At the HISS level, an O vacancy near the interface of the (001) face of monoclinic HfO2 on amorphous SiO2 (interface 2, 3.5 Å deep in monoclinic HfO2, 3 bonds to Hf) (remark: one site in one model; the defect moves or rebonds away from this site; a nearby site is lower; a lower state of another sort isn't counted; the same calculation in HSE06 missed its lab check) shows a CTL (+2/+1) relative to the m-HfO2 VBM of 4.68 eV.